Simulation summary

[HSE12] WNb2TaO6 (No. 146) (remark: doubtful: the cell and its end members may not have kept one structure): formation energy referenced to the R3 phases of Nb3WO6 and Ta3WO6 = -5.330 meV atom⁻¹
[MS-PBEl] discandium carbide (No. 164), (0001) in-plane biaxial strain of +0.5%: DOS within ~0.2 eV of EF = 0.802 states/eV per atom, average electron speed at the Fermi level = 2.151 10⁵ m/s, ΔE vs. the undeformed cell = 0.540 meV atom⁻¹, average of the two in-plane principal stresses (tension taken as positive) = 1.161 GPa